LAK predicts that Al2ZnO4 spinel (+0.5% axial strain in the [110] direction) has a mean electron mass of 0.38 m_e.

r2SCAN+rVV10 predicts that C4H12F4O2Te2Ge2 in P-1 (at 4.5 GPa) has a mean electron mass of 0.67 m_e.

PBEsol gives PbZnS2O8 in P-3 a mean electron mass of 0.79 m_e.

PBEsol gives Cu2ZnSiS4 in Pc (-4.5% biaxial strain in the (001) plane) a mean electron mass of 0.37 m_e.

r2SCAN+rVV10 predicts that MoSeTe in Cm has a mean electron mass of 0.79 m_e.

PBEsol predicts that In4CdP4S in R3m (ε_biax = +1% in the (0001) plane) has a mean electron mass of 0.05 m_e.

LDA predicts that Al2SeSCl2 in Pm (-2.4% uniaxial strain along [010]) has a mean electron mass of 0.46 m_e.

r2SCAN+rVV10 gives C5H13N3O3 in P-1 (remark: doubtful) a mean electron mass of 6.49 m_e.

PBEsol predicts that BiAgCs2Cl6 double perovskite (ε_biax = -0.75% in the (001) plane) has a mean electron mass of 0.37 m_e.

AM05 gives BiSrK in P4/nmm a mean electron mass of 0.15 m_e.

LDA gives ordered Al0.75Ga0.25GeSe in C2/m a mean electron mass of 0.12 m_e.

optPBE-vdW gives ZrPt2TeSe5 in Cm (remark: doubtful) a mean electron mass of 0.59 m_e.

r²SCAN gives PbSr4Se5 in I4/mmm a mean electron mass of 0.21 m_e.

LDA gives H8TiN2F6 in P-3m1 (remark: doubtful) a mean electron mass of 8.45 m_e.

LDA gives P4SO6 in P21/c a mean electron mass of 1.49 m_e.

PBEsol predicts that AgYPo2 in Fd-3m has a mean electron mass of 0.11 m_e.

rev-vdW-DF2 gives Ag2SnCl6 in R-3 a mean electron mass of 0.53 m_e.

r2SCAN+D3(BJ) gives FeN3O3Br in P63mc (P = 1 GPa) (remark: doubtful) a mean electron mass of 5.47 m_e.

LDA predicts that ordered Ta0.5Nb0.5I3Br in C2 (+1.5% strain along [010], no Poisson relaxation) has a mean electron mass of 1.66 m_e.

LDA gives Li6PO5I in F-43m (ε_biax = +2% in the (001) plane) a mean electron mass of 0.52 m_e.

TASK predicts that Se2Te in C2 has a mean electron mass of 0.17 m_e.

rVV10 predicts that C4H4O2 in P21 (P = 1 GPa) has a mean electron mass of 1.72 m_e.

r²SCAN predicts that Li2MgSiS4 in Aem2 (remark: doubtful: the gap is so narrow that the bands may be inverted) has a mean electron mass of 0.46 m_e.

r2SCAN+rVV10 predicts that Mo2ZrO8 in P-3m1 (-1% axial strain in the [11-20] direction) (remark: doubtful) has a mean electron mass of 0.88 m_e.

r²SCAN gives HgMg4SSe4 in R3m a mean electron mass of 0.18 m_e.

PBEsol gives CuBaPSe4 in I-4 a mean electron mass of 1.25 m_e.

HLE16 gives InAl2As3 in Cc a mean electron mass of 0.10 m_e.

AM05 predicts that BeCd3S4 in I-42m (+2% uniaxial strain along [110]) has a mean electron mass of 0.18 m_e.

TASK predicts that Cs2CuAuCl2Br4 in I4/mmm (-3% uniaxial strain along [100]) has a mean electron mass of 0.34 m_e.

r²SCAN gives PbTlI2Br in Pmmm a mean electron mass of 0.61 m_e.

GLLB-SC predicts that PbS in P63mc (ε_biax = -1% in the (0001) plane) has a mean electron mass of 0.24 m_e. Measurements on PbS (Fm-3m) find an electron mass of 0.16 m_e (300 K, n-type, 1-17e17 cm-3, apparent Faraday mass assuming spherical energy surfaces, Faraday rotation).

vdW-DF3-opt1 gives VCu2NaSe4 in P-42m (remark: doubtful) a mean electron mass of 2.72 m_e.